First-principles data

compound  space group  case  functional  result
trigonal Cr(OH)3  P31m  -  GGA-PBE  mean atomic volume 8.4 A^3/atom
tetragonal Li2MnOSe  I4/mmm  transition: Néel  r2SCAN fit to orders, mean field  mean-field Néel temperature T_N from energy mapping 354 K